Calculated properties

Calculations on a Ge3Ti4V(101) slab [I4/mcm] (11.1 Å slab) with DFT-PBEsol yield a work function of 3.91 eV.
Calculations on AgLa2Sc [P4mm] with r2SCAN+SOC yield a density of states within about 0.2 eV of the Fermi level of 1.369 states/eV per atom and a mean Fermi velocity of 2.790 10⁵ m/s.
With vdW-DF-cx, we obtain for MgCd4Se5 [Cm] (remark: doubtful: it includes the strain energy of another functional's geometry) an energy of formation of -0.72 eV/atom.
With HISS, we obtain for ZrSnS4 [Pmc21] a computed smallest direct gap of 2.133 eV.
With DFT-PBEsol, we obtain for HfN4NbTi2 [P4mm] a density of states within about 0.4 eV of the Fermi level of 0.405 states/eV per atom.
Calculations on an O6Ta2W(001) slab [P42/mnm] (4.2 Å slab) with DFT-HSE06 yield a computed band gap of 0.00 eV.
With WC, we obtain for S substituting for O (6-fold site) in RbSr2BiO5 [Immm] (1 in 20) (remark: doubtful: it includes the strain energy of another functional's geometry) a substitution energy of 3.62 eV.
Calculations on As5Cu3La3Mg3P [P31m] with PET-MAD-S 1.6 (machine-learned potential) yield an energy of formation of -1.01 eV/atom.
With DFT-HSE06, we obtain for an Ag2AlBO4(100) slab [I-4] (7.2 Å slab) a computed band gap of 2.47 eV.
With r2SCAN+SOC, we obtain for the (001) surface of PdAgF4 [P21/c] (11.2 Å film) an electron affinity of 6.66 eV.
Calculations on a 2D form of MoNbSe3Te [Pmn21] (1-layer) with r2SCAN+D3(BJ) yield an energy of formation of -0.62 eV/atom.
With DFT-r2SCAN, we obtain for a CuGeHf2(010) slab [P21/m] (3.7 Å slab) a mean distance to the nearest neighbour of 2.577 Å, a distance between the film's outermost nuclei of 2.274 Å and a shortest distance between two atoms of 2.572 Å.